## monoclinic Fe₃Co₂Pd (space group No. 10)
DFT-PBEsol results
volume: 12 Å³ per atom

## Si (space group Ia-3), at 2 GPa
DFT (r2SCAN) results
remark: doubtful
mean Grüneisen parameter at 300 K: 0.341
experiment: Si (Fd-3m) at ambient pressure: Grüneisen parameter 0.45 (298 K)

## tetragonal YZrInGa (space group No. 99)
hybrid DFT (HSE06) results
remark: doubtful
mean Fermi velocity: 4.251 10⁵ m/s

## monoclinic Cd₃SSe₂ (space group No. 9)
DFT-PBEsol results
calculated band gap: 0.6 eV

## Ta3GeAs5 (space group C2)
DFT (r2SCAN) results
longitudinal speed of sound in a polycrystal: 4.460 km/s
transverse speed of sound in a polycrystal: 2.139 km/s
elastic Debye temperature: 280.5 K

## orthorhombic Cu₂MnZrO₄ (space group No. 38)
DFT-PBEsol results
density: 5.601 g/cm³
mean distance to the nearest neighbour: 2.005 Å
lattice constant a: 6.825 Å
lattice constant b: 6.819 Å
lattice constant c: 8.594 Å
mean distance from the O site to its 4 nearest neighbours: 2.016 Å

## monoclinic ordered LiGaSe₀.₅S₁.₅ (space group No. 5)
DFT-PBEsol results
mean electron mass: 0.30 electron masses

## LaAlF6 (space group Fm-3m)
hybrid DFT (HSE06) results
calculated band gap: 9.3 eV

## tetragonal Ti₂FeCoAl₈ (space group No. 139), at the lattice parameters of Mn₂FeCoAl₈
DFT-PBEsol results
mean distance to the nearest neighbour: 2.523 Å
mean distance from the Ti site to its 8 nearest neighbours: 2.635 Å

## MgZrIn6 (space group P4/mmm)
MS2 results
density of states within about 0.2 eV of the Fermi level: 0.475 states/eV per atom

## monoclinic Co₃IrPt₈ (space group No. 12)
HISS results
calculated band gap: 0.0 eV

## LaYAgCu (space group P4mm)
DFT (LDA) results
density of states within about 0.2 eV of the Fermi level: 0.908 states/eV per atom
mean Fermi velocity: 3.744 10⁵ m/s